Computed values

ZnInGaO4 (space group R3m), Mg on Zn's site, ordered model, neutral, 1e20 defects/cm³, 300 K, relaxation-time approximation; PBEsol (partly with r2SCAN force constants) + T-matrix and Boltzmann transport (remark: the same calculation in r2SCAN missed its lab check; the real, disordered material conducts heat much less well); MFP at the 50% point of the phonon thermal conductivity accumulation function: 190 nm